DFT (LDA) run on MoZrSi (I4/mmm) (remark: doubtful: it includes the strain energy of another functional's geometry) finished: total energy with respect to the Pnma structure = 84.70 meV atom⁻¹